Simulation summary

| crystal | space group | system | functional | cell spin magnetic moment [μB] | largest local spin magnetic moment μ_spin [μB] |
|---|---|---|---|---|---|
| triclinic Cs₃MnO₃ | P1 | substitutional rubidium on the cesium site (5-fold site), sublattice concentration 1/12 | r2SCAN | 0.000 | 3.173 |